First-principles data

According to r²SCAN+rVV10, Sn2CuO3 (#2) has a density of 7.32 g/cm³, an energy above competing phases of 56 meV/atom, a cohesive energy of 4.68 eV/atom and a states at Fermi level of 0.09 per eV per atom.
According to r2SCAN, Al3IrMo (#225) has a density of 8.30 g/cm³, an energy above competing phases of 135 meV/atom, a cohesive energy of 5.23 eV/atom and a states at Fermi level of 0.40 per eV per atom.
At the r2SCAN level, Pt3NiCoMo2 (#11) shows a density of 15.13 g/cm³, an energy above competing phases of 64 meV/atom, a cohesive energy of 5.59 eV/atom and a states at Fermi level of 0.55 per eV per atom.
According to r²SCAN+rVV10, Mg3O2S (#12) has a density of 2.69 g/cm³ and a cohesive energy of 4.86 eV/atom.
At the r²SCAN+rVV10 level, Si3PS (#12) shows a density of 2.33 g/cm³ and a cohesive energy of 4.45 eV/atom.
According to r²SCAN+rVV10, Sc2BiSe5 (#12) has a density of 5.54 g/cm³, an energy above competing phases of 66 meV/atom and a cohesive energy of 4.37 eV/atom.
According to r2SCAN, Ag2PdMo (#11) has a density of 10.63 g/cm³, an energy above competing phases of 51 meV/atom, a cohesive energy of 3.88 eV/atom and a states at Fermi level of 0.43 per eV per atom.
According to r2SCAN, MoPtMgO6 (#102) has a density of 6.96 g/cm³, an energy above competing phases of 82 meV/atom and a cohesive energy of 5.13 eV/atom.
According to r²SCAN+rVV10, Sn3Cu2SiN4 (#2) has a density of 5.22 g/cm³, an energy above competing phases of 165 meV/atom, a cohesive energy of 4.43 eV/atom and a states at Fermi level of 0.17 per eV per atom.
At the r2SCAN level, AlCdSrF7 (#62) shows a density of 4.45 g/cm³, an energy above competing phases of 15 meV/atom and a cohesive energy of 4.83 eV/atom.
At the r²SCAN+rVV10 level, NbSe3 (#11) (NSP calculation) shows a density of 6.11 g/cm³, a cohesive energy of 4.42 eV/atom and a states at Fermi level of 0.461 per eV per atom. Measurements on NbSe3 (monoclinic, Pm) find a density of 6.406 g/cm³.
According to r²SCAN+rVV10, WS2 (#190) has a density of 7.27 g/cm³, an energy above competing phases of 13 meV/atom and a cohesive energy of 5.75 eV/atom. When WS2 (C7, P63/mmc) is measured, the density is 7.5 g/cm³. When WS2 (P63/mmc) is measured, the cohesive energy is 5.71 eV per atom (heats of formation).
According to r2SCAN, LaSi2N3 (#62) (NSP calculation) has a density of 4.72 g/cm³ and a cohesive energy of 5.96 eV/atom.
According to r²SCAN+rVV10, PtTiTe3 (R3m) has a density of 8.24 g/cm³, a cohesive energy of 4.22 eV/atom and a states at Fermi level of 0.563 per eV per atom.
At the r²SCAN+rVV10 level, Si2Se3 (P-1) shows a density of 3.46 g/cm³, an energy above competing phases of 10 meV/atom and a cohesive energy of 3.99 eV/atom.
At the r2SCAN level, ErMo3 (P4/nmm) shows a density of 10.08 g/cm³, an energy above competing phases of 53 meV/atom and a states at Fermi level of 0.78 per eV per atom.